First-principles data

## reaction of SiF3–NHCH3 (model compound for SiCN) with HF and the H3O⁺ ion that cleaves the Si–N linkage in water, 3 further explicit waters, etchant at 1 mol/L, its parts already together, associative path
LC-ωPBE-D3(BJ)/SMD//B3LYP-D4 results
remark: this method missed its lab check; ωB97M-V's Si-N barriers are far below those from measured etch rates
Gibbs free energy of activation ΔG‡ at 25 °C for the greatest climb from the reactants or any previously reached minimum: 79.3 kJ mol⁻¹
log10 of the per-bond transition state theory rate in s⁻¹ at 25 °C with 1 M preformed etchant complex: -1.1

## aqueous HCl etch reaction that breaks the In-O bond of [In(OH)3-OSi(OH)3]⁻ (In-silicate model cluster), 3 further explicit waters, etchant at 1 mol/L, its parts already together, an alternative to the lowest path found, a path on which the metal first binds the new group
LC-ωPBE-D3(BJ)/SMD//B3LYP-D4 results
remark: this method missed its lab check; the metal has fewer neighbors than in many solids, so may react far more easily than its film; the metal may hold too few waters; ωB97M-V's barriers on metals are below measured ones; forms with a further bridge, which can be much lower, were left out
Gibbs free energy of activation ΔG‡ at 25 °C for the greatest climb from the reactants or any previously reached minimum: 28.1 kJ mol⁻¹

## cleavage of the Ga–As bond by HBr in water for the GaCl2(H2O)-AsH2 cluster model of GaAs, 3 further explicit waters, etchant at 1 mol/L, its parts already together, a path on which the metal first binds the new group
r2SCAN-D4/SMD//B3LYP-D4 results
remark: this method missed its lab check; the metal has fewer neighbors than in many solids, so may react far more easily than its film; the metal may hold too few waters; ωB97M-V's barriers on metals are below measured ones
Gibbs free energy of activation ΔG‡ at 25 °C for the greatest climb from the reactants or any previously reached minimum: 39.3 kJ mol⁻¹
log10 of the per-bond transition state theory rate in s⁻¹ at 25 °C with 1 M preformed etchant complex: 5.9

## reaction of the OH⁻ anion with Si(OSiH3)(OH)2–OSiH3 (model compound for SiO2) that cleaves the Si–O linkage in water, no further explicit waters, etchant at 1 mol/L, associative path
LC-ωPBE-D3(BJ)/SMD//B3LYP-D4 results
remark: this method missed its lab check; with so few waters the barrier may be far off
Gibbs free energy of activation ΔG‡ at 25 °C for the greatest climb from the reactants or any previously reached minimum: 61.3 kJ mol⁻¹
base-10 logarithm of the per-bond Eyring rate in s⁻¹ at 25 °C and an etchant concentration of 1 mol L⁻¹: 2.0